r2SCAN+rVV10 predicts that a single Mg adatom on monolayer MoTe2 has a d(ad–Te), shortest, most stable site of 3.20 Å, an adatom z coordinate at its ground-state site, with the clean surface's topmost atom at z = 0 of 2.46 Å, a net Bader charge at the lowest-energy adsorption site of 0.54 e and an unsigned Hirshfeld spin moment of the adatom in its ground-state adsorption site of 0.00 μ_B.